## cotunnite HfO2, Ca substituting for Hf, 1 out of 16
PBEsol results
remark: doubtful
net spin moment of the cell: 0.410 μB
largest spin moment on one atom: 0.095 μB

## 2H-WSe2 in P63/mmc, No. 194, Sb substituting for Se, 1 out of 16
r²SCAN+rVV10 results
lattice constant a: 3.310 Å
lattice constant c: 13.26 Å
mean distance from the doped site to its 3 nearest neighbours: 2.749 Å
change in volume per atom: 1.424 %

## Mg2ZnO3 in P4/nmm, No. 129
PBEsol results
volume: 9 Å³ per atom

## ScCuOS(11-20) slab in R-3m, No. 166, slab thickness = 9.0 Å
HISS results
computed band gap: 2.6 eV

## RuIr3(1 1 1) slab in Pm-3m, No. 221, slab thickness = 6.6 Å
PBEsol results
density of states within about 0.2 eV of the Fermi level: 1.270 states/eV per atom

## Pd3CuIn2(1 1 0) slab in P4/mmm, No. 123, slab thickness = 6.9 Å
HSE12s results
computed band gap: 0.0 eV

## NiSnSb(0001) slab in R-3m, No. 166, slab thickness = 14.1 Å
LDA results
density of states within about 0.2 eV of the Fermi level: 0.556 states/eV per atom

## Ga2AlNP2 in P3m1
PET-OMAD-S (machine-learned potential) results
bulk modulus: 96 GPa

## Ga2PAs, (010) film, about 14 Å thick ({11-20} on the underlying hexagonal axes), with N for the outermost As
PBEsol+D3 results
electron affinity: 4.1 eV

## ordered Sn0.5Ge3.5C in I-4m2, No. 119, neutral missing Ge atom (site 2 of 4), 50 atoms per supercell
PBEsol results
density of states within about 0.4 eV of the Fermi level: 0.280 states/eV per atom

## MoCo6Al in P-6m2, Fe substituting for Co (site 2 of 2), 1 in 18
PBEsol results
substitution energy: 0.1 eV

## NbMoS2Se2 in Cm, No. 8, two-dimensional crystal, 2L
HSEsol results
density of states within about 0.2 eV of the Fermi level: 0.336 states/eV per atom

## Sr2AuGe3 in Fmmm, Ga substituting for Ge (site 2 of 2), 1 in 12
PBEsol results
density of states within about 0.4 eV of the Fermi level: 0.310 states/eV per atom

## 3R-MoS2 in R3m
PBE0-1/3 results
computed widest gap near the Fermi level: 2.434 eV
computed gap between filled and empty levels: 2.434 eV

## Ti4P3 in I-43d, neutral Ti vacancy, 28-atom cell, P-rich
r2SCAN results
defect formation energy: -0.1 eV

## Hf3NbTi2C6 in C2/m, No. 12, neutral missing Ti atom, 24 atoms per supercell
r2SCAN results
mean outward shift of the defect site's first shell of neighbours: 0.091 Å
largest shift of a host atom: 0.097 Å

## Y3PdAg2(11-20) slab in P-3m1, No. 164, slab thickness = 10.0 Å
rMS-RPBEl results
work function: 3.0 eV

## Y3AgZn2(1 1 0) slab in P4/mmm, No. 123, slab thickness = 10.0 Å
HISS results
work function: 3.5 eV

## Rb3BAs2 in C2/c, No. 15
HSE06 results
shortest distance between two atoms: 1.871 Å

## SnSi13 in Imm2, No. 44, Ga substituting for Si (site 1 of 7), 1 out of 26
MGGAC results
computed widest gap near the Fermi level: 0.798 eV
computed gap between filled and empty levels: 0.000 eV

## Ti3Nb2Al2C3 in R-3m, neutral Ti-on-Nb antisite, 40-atom cell
r2SCAN results
density of states within about 0.4 eV of the Fermi level: 0.345 states/eV per atom

## V8Ru in I4/mmm, (101) surface, 11.2 Å film
BLYP results
remark: doubtful: it includes the strain energy of another functional's geometry
surface energy: 2.3 J/m²

## NiPd7Cu4Sn4 in P-43m, No. 215
MACE-MPA-0 (machine-learned potential) results
highest zone-centre vibration of the computed cell: 185.1 cm⁻¹

## Ag4Hg2SeSI4 in Cm, No. 8
r2SCAN results
mean distance from S to its 4 nearest neighbours: 2.483 Å
mean distance from Se to its 4 nearest neighbours: 2.595 Å